Formula	System	Functional	Remark	Isotropic ²⁹Si hyperfine coupling a [MHz]	Axial ²⁹Si hyperfine coupling b (A∥ = a + 2b) [MHz]
c-Si	gallium substitutional paired with a tellurium substitutional (Ga_Si–Te_Si), charge 0, spin 1/2, about C3v symmetry, nucleus: Si with 4 Si at 2.36 Å, 4.48 Å from the atom with the most spin, mean of 3 alike, the lower in isotropic coupling's size of 2 such	DD-PBE0 on HSE06 geometries	the cell is far too small for this state; sensitive to the k-mesh; the isotropic part lacks core polarization	-13.5	-0.12
4H-SiC	fluorine incorporated on the carbon sublattice paired with gallium incorporated on the silicon sublattice (F_C–Ga_Si), 4H polytype, charge +1, spin 1/2, on the hexagonal site of Si and the quasi-cubic site of C, about C1 symmetry, nucleus: Si with 4 C at 1.88 to 1.89 Å, 2.91 Å from the atom with the most spin	HSE	this charge is never the stable one; the isotropic part lacks core polarization	-32.5	-2.07